Calculated properties

When Cs2KBi2Br9 in P-3m1 is calculated with r2SCAN+rVV10, the ΔHf is -1.38 eV per atom.
We ran DFT (r2SCAN) on WRuIr2 in Ama2 and found that its ΔHf is -0.34 eV per atom.